compound & space group & system & theory & result \\
\hline
Mg15Ti16RuO48 & R3 & - & G0W0 with spin-orbit coupling & calculated band gap 2.56 eV \\
Os₂AsP₃ & Pm & - & r²SCAN+rVV10 & density 9.96 g/cm³; energy above competing phases 13 meV/atom; cohesive energy 5.67 eV/atom \\
Sr2ZnSi & P21/m & - & DFT (r2SCAN) & energy of formation -0.39 eV per atom \\
Li₃Hf₉Ni₃Pd₅PtAl₃Sn₆ & Cm & - & DFT (r2SCAN) & bulk modulus 134 GPa \\
BaCu₂O₂ & I4₁/amd & (001) face & DFT (r2SCAN) & surface energy 0.77 J/m² \\
A15 Mo3Pt & Pm-3n & (111) surface & DFT (r2SCAN) & surface energy 2.90 J/m² \\
Ni₃CoO₄ & R-3m & - & r²SCAN+U & largest atomic moment 2.58 μB; magnetisation 0.16 T; lead of parallel spins over the best other order -98 meV per magnetic atom \\
LaTiS₃ & Pnma & - & DFT (r2SCAN) & bulk modulus 84 GPa \\
AgBiF₄ & I4₁/amd & - & hybrid DFT (HSE06) & calculated band gap 4.77 eV \\
Pt₃Ga₂GeSi₃ & Pmmn & (021) face & DFT (r2SCAN) & surface energy 1.12 J/m² \\
Hf2TiO6 & P21/c & - & DFT (r2SCAN) & bulk modulus 199 GPa \\
GaTiV₂N₂ & P6₃/mmc & - & DFT (r2SCAN) & elongation of the equilibrium shape 1.43; flatness of the equilibrium shape 1; share of the equilibrium shape on its main form of face 51 %; mean surface energy of the equilibrium shape 1.91 J/m²; formation energy of a 5 nm particle -1.037 eV per atom; sphericity of the equilibrium shape 0.91 \\
Pd₂AuTl & P4/mmm & - & DFT (r2SCAN) & density 14.73 g/cm³; energy above competing phases -18 meV/atom; cohesive energy 3.66 eV/atom; states at Fermi level 0.13 per eV per atom \\
Mg₂SbN₃ & C2/c & - & DD-r²SCANH with spin-orbit coupling & calculated band gap 2.97 eV \\
BaSr₂As₂S₆ & Cc & spin polarization neglected & optB86b-vdW & energy of formation -1.35 eV per atom \\
MnPd₄ & I4/m & - & DFT (r2SCAN) & energy of formation -0.29 eV per atom \\
Ca5Bi2O2 & Imma & - & DFT (r2SCAN) & density 4.82 g/cm³; energy above competing phases 70 meV/atom; cohesive energy 4.29 eV/atom \\
Ta₄Pt₄In₃Ga & P-43m & - & r²SCAN+rVV10 & density 13.67 g/cm³; energy above competing phases 69 meV/atom; cohesive energy 6.26 eV/atom \\
LiCaAs & Pnma & (111) face & r²SCAN+rVV10 & surface energy 1.00 J/m² \\
Ni₂GaSi & P2₁/m & (011) face, spin polarization neglected & DFT (PBEsol) & work function 4.39 eV \\
D019 WIr3 & P63/mmc & face: (0 0 1) & r²SCAN+rVV10 & mean surface energy of the equilibrium shape 3.59 J/m²; share of the equilibrium shape on its main form of face 36 %; flatness of the equilibrium shape 1.05; elongation of the equilibrium shape 1; sphericity of the equilibrium shape 0.96; formation energy of a 5 nm particle 0.033 eV per atom \\
Y₁₀O₉(O₂)₆ & P1 & - & r²SCAN+rVV10 & share of the equilibrium shape on its main form of face 28 % \\
Ag₂ScInS₄ & I-4 & - & r²SCAN+rVV10 & density 4.35 g/cm³; energy above competing phases 90 meV/atom; cohesive energy 4.08 eV/atom \\
Na₂Al₂SnAs₄ & P-42₁m & - & r²SCAN+rVV10 & net moment 0.00 μB per atom \\